DFT results

We ran r2SCAN with HSE06 band edges on Ru vacancy in Nb2NiRuSn2 (space group I-42d) and found that its transition level ε(+2/+1) measured from the VBM is 0.54 eV, its transition level ε(+2/+1) measured down from the CBM is 0.03 eV, its transition level ε(+1/0) measured from the VBM is 0.56 eV and its transition level ε(+1/0) measured down from the CBM is 0.01 eV.